First-principles data

* KHg2 [Imma]: optB88-vdW D(E) averaged from about 0.4 eV below to about 0.4 eV above E_F 0.410 states/eV per atom
* CoNiSi4 [P4/mmm], Fe_Ni defect, site fraction 1/4: r2SCAN meta-GGA D(E) averaged from about 0.4 eV below to about 0.4 eV above E_F 0.252 states/eV per atom